First-principles data

At the DD-PBE0 on HSE06 geometries level, Cu on Zr's site in monoclinic ZrO2 in P21/c (charge +1, spin 1, about C1 symmetry, nucleus: O with 3 Zr at 2.08 to 2.19 Å and 1 O at 2.30 Å, 4.96 Å from the atom with the most spin) (remark: a lower, rearranged state exists) shows an isotropic ¹⁷O hyperfine coupling a of -21.8 MHz, an axial ¹⁷O hyperfine coupling b (A∥ = a + 2b) of -20.0 MHz, a quadrupole coupling eQVzz/h of ¹⁷O of -3.39 MHz and a net spin on the atom (in its Voronoi cell) of 0.241 electrons.
According to HSE06 hybrid DFT, interstitial N in β-gallium(III) oxide in C2/m (charge +1, spin 1, about Cs symmetry, nucleus: O with 3 Ga at 1.84 to 1.92 Å, 2.69 Å from the atom with the most spin, mean of 2 alike) has an isotropic ¹⁷O hyperfine coupling a of -9.55 MHz, an axial ¹⁷O hyperfine coupling b (A∥ = a + 2b) of -2.31 MHz, a quadrupole coupling eQVzz/h of ¹⁷O of 6.85 MHz, a field-gradient asymmetry η of 0.08, a net spin on the atom (in its Voronoi cell) of 0.029 electrons and a net s spin on the atom (in its PAW sphere) of 0.002 electrons.